Relaxed structures from a DFT study of the reaction Se-Se + HCl → Se-Cl + H-Se of one molecule with one Se-Se bond in amorphous GeSe2

They can include metastable forms, forms that only their symmetry keeps from distorting, and reference structures, such as a clean host or a free molecule. Many lattices were held, and may come from another functional. Learned potentials proposed many of the starting structures, and made any amorphous part.

A cell of the film after the reaction (1 Cl, 34 Ge, 1 H and 68 Se atoms), relaxed in r2SCAN+rVV10:
104
Lattice="14.4688 0.1733 -0.3084 0.1747 14.6776 0.3222 -0.3135 0.3205 15.156" pbc="T T T"
Ge 10.138 3.637 0.137
Se 0.556 5.848 0.226
Ge 1.329 3.597 0.393
Se 4.104 7.645 0.406
Se 11.57 8.893 0.486
Ge 2.459 9.328 0.549
Se 6.415 12.465 0.672
H 1.972 14.119 0.812
Se 12.168 4.649 0.904
Ge 14.363 1.253 1.114
Ge 4.833 14.294 1.151
Ge 6.75 2.893 1.346
Se 8.256 9.847 1.582
Se 10.101 13.174 1.705
Se 0.91 13.604 1.829
Se 12.149 1.507 1.991
Se 9.033 2.82 2.059
Se 5.926 5.037 2.087
Se 5.7 1.079 2.42
Ge 10.23 8.609 2.433
Se 1.271 2.668 2.557
Se 1.403 9.579 2.644
Se 9.37 6.475 2.858
Ge 5.736 11.844 2.856
Ge 11.51 5.459 3.022
Se 5.31 9.482 3.046
Se 3.791 13.126 3.035
Ge 9.16 11.559 3.137
Se 13.245 7.051 3.249
Ge 11.511 14.225 3.326
Ge 3.223 9.518 4.15
Se 10.687 10.076 4.226
Ge 6.114 4.581 4.419
Se 7.418 12.258 4.532
Se 13.091 13.01 4.609
Se 9.874 0.284 4.719
Se 11.454 3.88 4.803
Se 7.337 2.601 4.922
Se 3.977 3.947 5.307
Se 3.335 7.554 5.449
Se 2.593 11.407 5.441
Se 14.287 9.628 5.544
Ge 13.228 7.503 5.591
Se 7.058 6.411 5.731
Ge 5.337 2.202 6.155
Se 4.712 14.668 6.265
Ge 11.638 13.783 6.351
Se 11.039 7.527 6.499
Ge 10.553 5.229 6.562
Ge 1.537 8.151 6.887
Se 10.533 11.758 7.042
Se 8.26 5.183 7.28
Se 0.301 6.16 7.302
Se 12.54 0.514 7.529
Ge 3.123 11.217 7.732
Se 5.491 11.435 7.884
Se 2.106 2.181 8.014
Ge 10.446 1.727 8.152
Se 1.721 13.102 8.21
Se 11.743 4.034 8.323
Ge 3.41 14.766 8.258
Se 6.001 2.556 8.393
Se 2.326 9.257 8.838
Se 3.843 5.691 8.911
Se 12.783 9.261 8.953
Ge 3.89 3.32 9.133
Ge 9.721 12.181 9.223
Se 8.062 13.881 9.542
Se 8.796 10.094 9.847
Ge 5.969 12.729 9.82
Se 9.829 6.908 10.284
Se 4.419 14.403 10.389
Se 10.986 1.241 10.522
Ge 11.135 4.962 10.575
Se 11.542 12.853 10.57
Ge 11.955 7.893 10.705
Ge 12.871 10.888 10.676
Se 7.782 3.516 10.992
Se 0.685 11.428 11.237
Ge 3.776 5.522 11.295
Se 13.18 5.934 11.269
Se 3.622 3.16 11.486
Ge 10.022 3.024 11.655
Se 5.746 11.524 11.848
Ge 7.958 10.756 11.979
Se 2.104 7.007 12.053
Se 11.936 9.535 12.405
Se 5.613 6.369 12.577
Ge 7.118 4.583 13.004
Se 7.939 8.814 13.337
Se 13.492 13.187 13.26
Se 9.34 12.143 13.381
Ge 0.679 11.327 13.607
Se 10.399 2.185 13.833
Se 14.105 2.56 14.09
Se 8.868 5.752 14.103
Se 6.299 2.716 14.193
Se 3.001 0.666 14.349
Ge 2.377 6.455 14.379
Se 0.154 9.192 14.465
Se 3.182 4.243 14.633
Se 2.786 11.677 14.613
Ge 9.324 10.184 14.666
Cl 12.203 13.021 15.03

A cell of the film after the gas was taken out (34 Ge and 68 Se atoms), relaxed in r2SCAN+rVV10:
102
Lattice="14.4688 0.1733 -0.3084 0.1747 14.6776 0.3222 -0.3135 0.3205 15.156" pbc="T T T"
Ge 10.221 3.643 0.1
Ge 1.546 3.175 0.412
Se 0.815 5.447 0.611
Se 4.175 7.507 0.632
Se 11.602 9.007 0.643
Se 6.364 12.441 0.603
Ge 2.482 9.153 0.68
Ge 14.398 0.857 0.917
Se 12.238 4.687 0.863
Ge 4.826 14.339 0.994
Ge 6.869 2.853 1.266
Se 8.229 9.903 1.6
Se 10.349 13.053 1.604
Se 0.314 12.972 1.662
Se 12.269 1.433 1.861
Se 9.143 2.779 2.016
Se 6.12 5.04 1.962
Se 5.689 1.109 2.3
Se 1.587 1.901 2.425
Ge 10.182 8.688 2.531
Se 1.419 9.466 2.78
Ge 5.659 11.933 2.791
Se 9.433 6.496 2.877
Se 3.745 13.266 2.933
Ge 11.596 5.516 2.983
Se 5.304 9.586 3.125
Ge 9.143 11.667 3.093
Se 13.332 7.106 3.25
Ge 11.633 14.184 3.261
Ge 6.169 4.567 4.294
Ge 3.242 9.613 4.276
Se 10.455 10.127 4.39
Se 7.381 12.556 4.364
Se 9.947 0.231 4.62
Se 13.187 13.011 4.609
Se 7.349 2.576 4.847
Se 11.554 3.932 4.76
Se 3.985 3.963 5.079
Se 2.642 11.548 5.514
Ge 13.316 7.558 5.595
Se 14.328 9.699 5.612
Se 7.063 6.388 5.667
Se 3.472 7.735 5.681
Ge 5.316 2.265 6.059
Ge 11.727 13.826 6.326
Se 4.712 14.718 6.267
Ge 10.623 5.297 6.488
Se 11.12 7.596 6.481
Ge 1.575 8.265 7.013
Se 8.327 5.178 7.179
Se 10.656 11.854 7.189
Se 0.365 6.241 7.359
Se 12.596 0.626 7.457
Ge 3.176 11.326 7.815
Se 5.558 11.516 7.942
Ge 10.486 1.824 8.043
Se 2.152 2.266 8.003
Se 6.019 2.777 8.254
Se 11.8 4.116 8.269
Ge 3.481 14.861 8.305
Se 1.801 13.187 8.394
Se 3.784 5.806 9.043
Se 2.281 9.433 8.964
Ge 3.918 3.43 9.116
Se 12.862 9.277 9.076
Ge 9.874 12.337 9.372
Se 8.185 14.005 9.663
Se 8.927 10.239 9.924
Ge 6.083 12.834 9.855
Se 9.849 6.946 10.248
Se 11.009 1.296 10.407
Se 4.591 14.574 10.398
Ge 11.146 4.989 10.524
Se 11.777 12.928 10.674
Ge 11.963 7.894 10.78
Ge 12.901 10.862 10.834
Se 7.797 3.546 10.931
Se 13.169 5.926 11.328
Ge 3.784 5.495 11.421
Se 3.754 3.122 11.462
Ge 10.036 3.048 11.579
Se 0.633 11.449 11.599
Se 5.846 11.657 11.902
Ge 8.044 10.852 12.046
Se 2.093 6.851 12.347
Se 11.912 9.496 12.521
Se 5.641 6.346 12.678
Ge 7.2 4.591 12.976
Se 8.015 8.877 13.357
Se 9.405 12.217 13.498
Se 10.507 2.232 13.747
Ge 0.565 11.237 13.944
Se 3.205 0.637 14.043
Se 6.503 2.661 14.117
Se 8.958 5.763 14.062
Se -0.247 2.128 14.298
Se 13.344 12.89 14.533
Se 3.365 3.948 14.641
Ge 2.544 6.193 14.629
Se 0.199 8.95 14.599
Ge 9.365 10.231 14.743
Se 2.747 11.537 14.783

A cell of the film with the gas or its products, at a minimum along the reaction's path (1 Cl, 34 Ge, 1 H and 68 Se atoms), relaxed in r2SCAN+rVV10:
104
Lattice="14.4029 -0.4137 -0.1666 -0.4284 14.7986 0.2895 -0.1702 0.2859 14.8278" pbc="T T T"
Ge 5.4 6.842 0.21
H 8.304 8.571 0.214
Se 8.815 5.431 0.416
Se 5.239 4.461 0.474
Se 9.025 12.676 0.8
Se 0.588 12.639 0.937
Se 9.576 1.897 0.974
Se 5.604 11.383 1.082
Cl 8.969 8.956 1.274
Ge 6.847 13.373 1.326
Se 12.602 5.075 1.461
Ge 3.313 8.168 1.933
Se 13.382 8.947 2.097
Se 5.593 7.734 2.422
Se 0.619 1.429 2.571
Se 1.771 6.492 2.574
Ge 4.989 4.313 2.842
Ge 12.417 6.935 2.92
Se 7.362 -0.118 3.022
Se 2.493 10.088 2.998
Se 11.556 -0.267 3.081
Ge 4.381 11.515 3.101
Se 4.477 1.977 3.154
Se 3.326 13.613 3.216
Se 7.088 4.716 3.888
Ge 2.234 2.044 4.117
Ge 3.204 5.456 4.106
Se 10.325 7.241 4.055
Ge 13.758 -0.141 4.269
Se -0.314 12.699 4.33
Se 13.751 6.465 4.849
Se 5.907 11.013 4.851
Ge 10.343 0.009 5.043
Ge 1.811 13.306 5.072
Se 9.279 2.188 5.247
Se 11.317 3.462 5.223
Ge 6.627 13.242 5.188
Ge 6.3 1.764 5.334
Se 1.797 4.03 5.317
Se 4.286 6.844 5.682
Ge 11.847 7.443 5.881
Se 2.227 0.583 5.974
Ge 6.054 5.224 5.985
Se 11.998 9.813 6.019
Se 8.8 12.824 6.027
Se 1.504 9.978 6.688
Se 5.226 14.42 6.684
Se 12.085 0.333 6.797
Se 2.727 11.962 6.844
Se 5.302 3.23 7.016
Se 7.848 6.349 7.063
Ge 11.698 4.138 7.5
Ge 13.819 10.177 7.525
Se 13.899 3.379 7.947
Se 11.426 6.461 7.99
Se 5.014 8.997 8.107
Se 1.597 6.768 8.168
Se -0.25 12.899 8.238
Ge 11.986 13.164 8.631
Se 10.403 11.458 8.705
Ge 10.731 0.981 8.767
Ge 6.668 7.4 8.823
Se 8.563 0.082 8.91
Se 6.603 11.487 9.009
Se 10.195 3.25 9.104
Ge 3.554 7.566 9.315
Se 13.247 9.125 9.572
Ge 8.561 12.615 9.749
Se 5.172 5.929 9.945
Se 2.352 0.241 9.982
Ge 0.494 7.865 9.993
Se 8.489 8.289 10.069
Se 12.297 -0.136 10.182
Se 2.403 4.043 10.206
Ge 0.056 4.35 10.373
Ge 7.244 10.157 10.897
Se 2.446 8.716 11.05
Se 5.508 14.831 11.136
Se 13.646 5.921 11.161
Ge 1.831 2.079 11.42
Se 14.017 2.284 11.862
Se 8.533 11.825 11.996
Ge 3.347 14.533 12.107
Se 9.487 0.478 12.314
Se -0.439 13.53 12.33
Se 5.532 9.391 12.351
Se 7.144 3.384 12.46
Ge 7.172 1 12.617
Se 10.961 4.276 12.892
Se 3.27 12.276 12.862
Se 3.099 1.44 13.322
Se 6.895 7.646 13.377
Se 11.356 7.965 13.37
Se 0.357 9.836 13.493
Ge 1.019 12.143 13.595
Ge 8.933 3.684 14.001
Se 11.295 11.327 14.298
Ge 12.9 13.056 14.299
Se 3.205 8.216 14.394
Ge 10.109 0.262 14.589
Ge 10.951 5.972 14.553
Ge 12.732 9.469 14.613
Se 12.484 0.372 14.663
Se 6.062 0.639 14.67

A cell of the film after the reaction (1 Cl, 34 Ge, 1 H and 68 Se atoms), relaxed in r2SCAN+rVV10:
104
Lattice="14.4029 -0.4137 -0.1666 -0.4284 14.7986 0.2895 -0.1702 0.2859 14.8278" pbc="T T T"
Ge 5.466 6.649 0.252
Se 5.157 4.298 0.664
Se 8.946 5.186 0.825
Se 8.93 12.564 0.762
Se 0.528 12.584 0.945
Se 9.565 1.73 1.02
Se 5.508 11.373 1.242
Ge 6.802 13.332 1.392
Se 12.819 4.986 1.502
Ge 3.486 8.114 2.019
Se 13.596 8.856 2.14
Se 5.762 7.617 2.439
Se 0.753 1.379 2.735
Se 1.91 6.45 2.656
Ge 12.595 6.857 2.941
Ge 5.038 4.256 3.014
Se 7.418 -0.139 3.067
Se 2.629 9.935 3.235
Ge 4.416 11.481 3.315
Se 3.347 13.573 3.336
Se 4.556 1.92 3.364
Se 11.281 14.519 3.353
Se 7.157 4.673 4.022
Se 10.481 7.269 3.996
Ge 13.839 -0.247 4.324
Ge 2.327 2.016 4.325
Ge 3.265 5.432 4.256
Se -0.191 12.624 4.467
Se 13.848 6.368 4.913
Ge 10.5 0.053 5.023
Se 6.035 10.995 4.979
Se 9.409 2.212 5.234
Se 11.404 3.552 5.217
Ge 1.915 13.295 5.235
Ge 6.741 13.24 5.254
Ge 6.399 1.743 5.43
Se 1.857 4.017 5.486
Se 4.361 6.828 5.812
Ge 11.972 7.472 5.864
Se 8.977 12.839 5.946
Se 12.244 9.83 5.958
Ge 6.109 5.19 6.101
Se 2.26 0.555 6.17
Se 12.295 0.443 6.715
Se 5.324 14.386 6.758
Se 1.694 9.953 6.859
Se 2.926 11.945 6.941
Se 5.406 3.188 7.143
Se 7.843 6.425 7.148
Ge 11.726 4.201 7.515
Ge 13.979 10.214 7.581
Se 11.473 6.536 7.969
Se 13.893 3.388 8.07
Se 1.506 6.781 8.188
Se 7.206 11.313 8.34
Se 0.018 12.923 8.346
Se 4.952 9.045 8.465
Se 10.759 11.602 8.55
Ge 12.277 13.341 8.61
Ge 10.818 1.052 8.666
Se 8.658 0.101 8.785
Ge 6.62 7.31 8.947
Se 10.178 3.298 9.058
Ge 3.445 7.431 9.431
Ge 8.822 12.647 9.443
Se 13.313 9.232 9.641
Se 5.082 5.766 9.895
Ge 0.372 7.81 10.044
Se 2.236 0.399 10.094
Se 12.392 0.018 10.151
Se 8.416 8.099 10.28
Se 2.285 4.165 10.47
Ge -0.078 4.372 10.518
Ge 7.39 10.239 10.451
Se 13.359 5.95 11.133
Se 5.437 14.821 11.184
Se 2.326 8.374 11.273
Se 5.198 9.975 11.252
Ge 1.735 2.159 11.621
Se 8.569 11.865 11.673
Se 13.909 2.346 12.053
Se 13.798 12.968 12.162
Ge 3.26 14.587 12.164
Se 9.424 0.432 12.299
H 5.936 7.825 12.523
Se 7.084 3.362 12.609
Ge 7.119 0.969 12.67
Se 3.158 12.325 12.896
Se 10.878 4.23 12.992
Cl 5.954 10.566 13.306
Se 6.901 7.073 13.366
Se 3.057 1.453 13.454
Se 0.329 9.758 13.517
Ge 0.922 12.09 13.595
Se 11.128 7.932 13.722
Ge 8.889 3.607 14.154
Ge 12.812 12.946 14.329
Se 11.246 11.186 14.444
Se 3.327 8.16 14.491
Ge 10.05 0.139 14.561
Se 12.421 0.27 14.642
Se 6.014 0.579 14.723
Ge 12.753 9.369 14.711
Ge 10.977 5.816 14.757

A cell of the film after the reaction (1 Cl, 34 Ge, 1 H and 68 Se atoms), relaxed in r2SCAN+rVV10:
104
Lattice="14.7423 -0.069 0.022 -0.0664 14.4732 -0.4924 0.0221 -0.4959 14.7514" pbc="T T T"
Se 14.559 9.905 -0.273
Se 4.834 13.591 -0.052
Cl 10.991 8.783 0.047
Se 5.601 2.91 0.182
Se 2.728 5.665 0.213
Se 6.432 6.372 0.585
Se 3.667 9.77 0.68
Se 10.635 1.697 0.79
Ge 6.813 12.689 0.838
Se 2.298 1.799 1.072
Se 10.26 5.708 1.255
Ge 1.45 10.372 1.386
Ge 4.579 1.218 1.526
Ge 4.393 6.199 1.82
Ge 10.302 3.562 2.243
Ge 8.06 5.657 2.188
Se 1.905 12.581 2.2
Se 6.271 10.845 2.252
Se 8.29 13.861 2.283
Ge 3.513 8.364 2.596
Se 13.013 11.489 2.657
Se 1.166 8.611 2.97
Se 8.063 3.471 3.098
Se 9.855 10.347 3.234
Ge 14.63 13.034 3.377
Se 13.933 0.758 3.452
Ge 8.029 11.805 3.488
Se 12.158 3.583 3.727
Se 4.675 4.816 3.703
Se 7.898 7.41 3.73
Se 5.162 1.304 3.764
Se 11.725 7.583 4.372
Ge 11.388 11.722 4.364
Ge 2.957 0.495 4.529
Se 4.709 8.88 4.6
Se 10.704 14.004 4.686
Ge 11.766 5.375 5.232
Ge 4.778 6.593 5.3
Ge 14.671 1.069 5.727
Se 1.855 2.449 5.739
Se 0.192 13.271 5.698
Se 7.429 11.941 5.762
Ge 8.374 6.666 5.915
Se 3.871 13.695 5.899
Ge 8.867 13.749 6.22
Se 7.612 1.266 6.383
Se 13.853 5.431 6.356
Ge 11.174 8.682 6.434
Se 9.831 4.879 6.519
Se 2.814 6.153 6.51
Se 12.058 10.89 6.488
Se 8.869 8.744 6.899
Se 6.36 5.981 6.958
Se 12.968 1.685 7.281
Ge 5.539 0.514 7.485
Ge 13.669 3.811 8.042
Se 9.859 13.468 8.382
Se 4.441 2.483 8.45
Ge 3.239 7.404 8.471
Se 12.28 8.071 8.456
Se 1.064 8.287 8.561
Se 4.993 9.042 8.551
Se 6.093 13.486 8.675
Se 1.202 3.76 8.769
Se 2.593 11.965 9.187
Se 8.336 2.462 9.328
Se 12.031 4.08 9.725
Ge 11.291 6.328 9.734
Ge 8.122 0.154 9.873
Se 8.928 6.311 10.038
Se 3.856 5.937 10.24
Ge 4.008 10.387 10.259
Ge 1.715 5.064 10.716
Se 9.1 10.003 10.683
Se 0.195 0.004 10.787
Ge 4.378 2.263 10.815
Ge 0.91 8.618 10.888
Se 14.031 10.29 11.001
Ge 2.152 13.45 11
Se 5.613 11.721 11.408
Ge 7.969 2.622 11.65
Ge 9.649 7.902 11.711
Se 11.617 0.948 11.834
Se 5.884 3.767 11.897
Se 0.265 6.513 11.917
Se 11.887 7.223 11.866
Se 2.326 3.007 12.02
Se 2.949 9.112 11.957
Se 4.206 0.248 12.073
Ge 7.33 10.344 12.202
Se 7.997 0.319 12.251
Se 6.424 8.131 12.637
Ge 13.674 0.293 12.817
Se 9.333 3.984 13.01
Ge 14.673 11.295 13.041
Se 2.002 12.512 13.162
Ge 11.06 2.473 13.572
Se 13.027 12.868 13.672
Se 13.017 3.825 13.753
H 5.833 8.564 13.921
Se 8.393 11.591 13.89
Se 8.906 7.93 13.97
Se 14.322 2.002 14.423
Ge 3.364 2.946 14.445

A cell of the film with the gas or its products, at a minimum along the reaction's path (1 Cl, 34 Ge, 1 H and 68 Se atoms), relaxed in r2SCAN+rVV10:
104
Lattice="14.85 -0.4396 0.6758 -0.4417 14.331 0.0771 0.707 0.0677 14.2996" pbc="T T T"
Se 2.782 3.943 0.949
Se 13.301 6.105 0.936
Se 6.607 3.285 1.03
Se 0.121 9.787 1.045
Ge 4.366 2.111 1.449
Se 10.184 3.348 1.549
Ge 12.825 8.336 1.586
Ge 12.134 4.537 2.304
Se 8.4 9.662 2.251
Se 3.206 13.15 2.464
Ge 12.947 1.111 2.67
Se 6.191 6.854 2.745
Se 14.008 3.208 2.835
Ge 8.659 7.204 2.899
Ge 5.322 11.794 2.89
Ge 6.152 4.538 3.008
Se 3.013 8.496 2.982
Ge 0.7 8.939 3.169
Se 10.666 0.949 3.404
Se 1.344 1.567 3.635
Se 11.671 8.814 3.607
Se 6.376 13.95 3.735
Se 14.446 -0.37 3.845
Se 3.916 4.086 3.791
Se 10.241 12.92 3.949
Se 11.107 5.074 4.38
Se 7.764 3.623 4.485
Se 14.68 6.41 4.593
Se 0.326 10.579 4.846
Ge 12.412 6.96 4.901
Ge 8.156 13.246 5.098
Se 3.23 7.984 5.265
Se 3.957 11.854 5.356
Se 8.174 7.475 5.635
H 11.086 11.79 5.728
Ge 2.37 10.111 5.948
Se 7.891 11.06 5.941
Ge 0.902 2.087 5.96
Ge 4.246 3.611 6.087
Ge 7.538 5.208 6.204
Cl 11.354 10.699 6.425
Se 9.187 0.528 6.702
Se 5.138 1.586 6.749
Se 13.442 2.219 6.826
Se 1.992 4.008 6.826
Se 1.658 0.012 6.86
Ge 5.769 11.283 6.881
Se 5.385 5.44 7.152
Se 12.066 7.404 7.199
Ge 9.733 7.078 7.443
Se 5.407 9.04 7.5
Se 9.225 4.784 7.812
Se 2.019 10.836 8.172
Se 0.421 7.286 8.257
Se 12.488 13.138 8.319
Se 5.467 13.07 8.378
Ge 7.95 -0.09 8.64
Ge 13.106 1.069 8.87
Ge 5.085 2.607 9.042
Ge 1.459 0.372 9.18
Ge 0.312 9.497 9.187
Se 9.158 8.488 9.279
Se 11.091 1.875 9.793
Se 3.859 6.934 9.79
Ge 5.613 8.553 9.823
Se 12.883 9.819 9.786
Se 7.266 1.784 9.883
Se 3.662 0.435 10.158
Se 0.441 5.998 10.218
Se 7.491 7.132 10.217
Ge 13.094 12.115 10.336
Se 8.656 12.825 10.273
Se 14.802 1.649 10.454
Se 0.451 12.777 10.493
Se 5.621 10.694 10.754
Ge 10.605 -0.005 11.201
Ge 2.101 7.381 11.272
Se 1.02 9.458 11.45
Se 11.943 7.102 11.464
Se 2.308 3.51 11.655
Se 9.041 4.268 11.975
Se 5.795 4.508 11.963
Se 11.855 12.933 12.172
Ge 3.17 1.423 12.325
Se 9.287 9.811 12.537
Se 12.801 3.704 12.73
Ge 11.008 5.278 12.668
Ge 3.768 4.773 13.082
Ge 5.372 10.627 13.118
Ge 11.048 8.404 13.235
Se 3.22 11.593 13.174
Se 9.807 0.862 13.285
Se 5.345 0.976 13.317
Se 2.719 6.891 13.476
Ge 7.481 5.408 13.556
Se 1.912 0.247 13.953
Ge 11.744 2.049 14.061
Se 5.938 8.588 14.187
Se 6.971 12.05 14.216
Se 12.595 9.865 14.274
Ge 7.977 9.851 14.531
Ge 3.563 13.502 14.498
Se 10.438 6.59 14.643
Se 13.494 0.547 14.671

A cell of the film with the gas or its products, at a minimum along the reaction's path (1 Cl, 34 Ge, 1 H and 68 Se atoms), relaxed in r2SCAN+rVV10:
104
Lattice="14.85 -0.4396 0.6758 -0.4417 14.331 0.0771 0.707 0.0677 14.2996" pbc="T T T"
Se 13.274 6.132 0.848
Se 0.125 9.814 0.947
Se 6.639 3.287 1.03
Se 2.787 3.969 0.974
Ge 4.378 2.141 1.465
Se 10.205 3.327 1.451
Ge 12.828 8.363 1.52
Ge 12.143 4.527 2.206
Se 8.496 9.69 2.183
Se 3.254 13.201 2.449
Ge 12.977 1.119 2.579
Se 14.034 3.225 2.724
Se 6.268 6.886 2.701
Ge 8.749 7.222 2.825
Se 3.065 8.605 2.87
Ge 5.386 11.873 2.91
Ge 6.222 4.576 2.994
Ge 0.74 8.974 3.066
Se 10.696 0.901 3.282
Se 1.377 1.626 3.57
Se 11.727 8.831 3.588
Se 6.476 14.033 3.657
Se 14.493 -0.328 3.779
Se 3.982 4.146 3.774
Se 10.382 12.948 4.118
Se 11.16 5.076 4.295
Se 14.777 6.407 4.439
Se 7.831 3.682 4.498
Ge 12.51 6.932 4.798
Se 0.321 10.596 4.752
Ge 8.223 13.293 5.064
Se 3.311 8.094 5.152
Se 3.947 11.957 5.303
Se 8.263 7.579 5.486
Ge 2.38 10.189 5.845
Se 7.815 11.09 5.788
Ge 0.944 2.136 5.9
Ge 4.297 3.685 6.072
Ge 7.604 5.339 6.154
Se 9.171 0.575 6.698
Se 5.183 1.659 6.731
Se 1.701 0.06 6.798
Se 13.479 2.247 6.755
Se 2.028 4.064 6.778
Ge 5.754 11.336 6.817
Se 5.439 5.558 7.079
Se 12.234 7.329 7.094
Ge 9.868 7.279 7.287
Se 5.394 9.073 7.445
Cl 10.63 10.429 7.363
Se 9.237 5.042 7.846
Se 2.067 10.921 8.069
Se 0.556 7.33 8.219
Se 12.501 13.11 8.191
Se 5.457 13.097 8.346
Ge 7.94 -0.065 8.614
Ge 13.127 1.04 8.763
Se 9.274 9.066 8.75
Ge 5.096 2.648 9.032
Ge 1.481 0.404 9.118
Ge 0.437 9.54 9.144
Se 11.114 1.843 9.7
Se 13.011 9.782 9.682
Se 3.973 6.93 9.807
Ge 5.622 8.643 9.772
Se 7.252 1.788 9.889
Se 3.675 0.49 10.124
Se 0.494 6.069 10.197
Se 7.666 7.376 10.167
Ge 13.133 12.091 10.206
Se 8.641 12.826 10.227
Se 14.795 1.654 10.373
Se 0.478 12.796 10.406
Se 5.642 10.759 10.727
Ge 10.641 -0.032 11.114
Se 11.779 7.095 11.247
Ge 2.183 7.407 11.254
H 8.06 8.263 11.324
Se 1.204 9.53 11.389
Se 2.229 3.514 11.699
Se 8.99 4.208 11.927
Se 5.748 4.419 11.969
Se 11.904 12.906 12.054
Ge 3.156 1.437 12.307
Ge 10.953 5.264 12.545
Se 9.324 9.879 12.477
Se 12.785 3.737 12.603
Ge 3.74 4.754 13.091
Ge 11.068 8.394 13.105
Ge 5.418 10.666 13.102
Se 9.865 0.829 13.208
Se 3.268 11.62 13.174
Se 5.339 1.037 13.305
Ge 7.445 5.352 13.517
Se 2.756 6.905 13.467
Se 1.923 0.22 13.923
Ge 11.787 2.055 13.957
Se 6.012 8.605 14.116
Se 12.633 9.841 14.139
Se 7.022 12.082 14.183
Se 10.422 6.599 14.505
Ge 8.026 9.89 14.499
Ge 3.603 13.541 14.486
Se 13.569 0.591 14.557

A cell of the film after the reaction (1 Cl, 34 Ge, 1 H and 68 Se atoms), relaxed in r2SCAN+rVV10:
104
Lattice="14.85 -0.4396 0.6758 -0.4417 14.331 0.0771 0.707 0.0677 14.2996" pbc="T T T"
Se 13.259 6.156 0.875
Se 6.644 3.302 1.011
Se 2.773 3.914 0.954
Se 0.113 9.819 1.003
Ge 4.402 2.121 1.46
Se 10.194 3.34 1.451
Ge 12.809 8.381 1.571
Ge 12.133 4.533 2.214
Se 8.474 9.701 2.192
Se 3.248 13.199 2.462
Ge 12.958 1.123 2.568
Se 14.023 3.225 2.723
Se 6.264 6.887 2.715
Ge 8.741 7.238 2.825
Se 3.053 8.584 2.912
Ge 5.389 11.872 2.9
Ge 6.222 4.572 2.985
Ge 0.729 8.965 3.116
Se 10.679 0.908 3.269
Se 1.359 1.606 3.553
Se 11.713 8.833 3.648
Se 6.458 14.032 3.672
Se 14.469 -0.339 3.759
Se 3.979 4.124 3.753
Se 10.368 12.952 4.105
Se 11.143 5.069 4.302
Se 7.82 3.675 4.499
Se 14.761 6.395 4.474
Ge 12.493 6.917 4.836
Se 0.322 10.573 4.817
Ge 8.219 13.302 5.068
Se 3.302 8.058 5.189
Se 3.95 11.92 5.315
Se 8.282 7.566 5.521
Se 7.835 11.1 5.809
Ge 0.929 2.116 5.883
Ge 2.392 10.158 5.889
Ge 4.278 3.668 6.055
Ge 7.577 5.333 6.151
Se 9.16 0.595 6.692
Se 5.167 1.648 6.724
Se 13.464 2.224 6.732
Se 2.006 4.052 6.748
Se 1.692 0.045 6.792
Ge 5.766 11.33 6.824
Se 5.402 5.558 7.052
Se 12.217 7.235 7.147
Ge 9.85 7.231 7.343
Cl 10.624 10.34 7.352
Se 5.447 9.064 7.468
Se 9.166 5.001 7.885
Se 2.1 10.889 8.116
Se 0.556 7.316 8.231
Se 12.494 13.097 8.193
Se 5.457 13.098 8.339
Ge 7.936 -0.057 8.609
Ge 13.117 1.033 8.748
Se 9.313 9.049 8.803
Ge 5.069 2.633 9.027
Ge 1.474 0.396 9.111
Ge 0.438 9.526 9.166
H 7.339 6.379 9.493
Se 11.116 1.849 9.697
Se 13.018 9.783 9.68
Se 3.968 6.956 9.808
Ge 5.616 8.67 9.806
Se 7.232 1.788 9.889
Se 3.671 0.471 10.116
Se 0.523 6.037 10.197
Ge 13.13 12.091 10.214
Se 8.644 12.832 10.215
Se 14.787 1.65 10.354
Se 7.662 7.499 10.414
Se 0.473 12.797 10.413
Se 5.6 10.787 10.749
Ge 10.637 -0.024 11.111
Se 11.846 7.132 11.301
Ge 2.184 7.396 11.275
Se 1.16 9.498 11.425
Se 2.249 3.495 11.67
Se 9.001 4.265 11.887
Se 5.754 4.401 11.964
Se 11.896 12.913 12.057
Ge 3.159 1.417 12.305
Ge 10.966 5.299 12.547
Se 9.319 9.886 12.473
Se 12.784 3.757 12.613
Ge 3.743 4.73 13.084
Ge 11.056 8.424 13.134
Ge 5.4 10.667 13.125
Se 9.846 0.863 13.188
Se 3.24 11.598 13.208
Se 5.338 0.998 13.301
Ge 7.443 5.384 13.492
Se 2.758 6.876 13.482
Se 1.911 0.222 13.925
Ge 11.773 2.073 13.95
Se 6.003 8.614 14.138
Se 12.604 9.868 14.206
Se 7.009 12.09 14.192
Se 13.55 0.6 14.545
Se 10.406 6.611 14.517
Ge 8.031 9.898 14.487
Ge 3.582 13.529 14.5
